Simulation summary

According to r²SCAN, Fe₆Ge₅ [C2/m, #12] has a volume of 13.2 Å³ per atom.
At the r²SCAN level, Pr₂C₂Te [C2/c, #15] shows a volume of 23.1 Å³ per atom.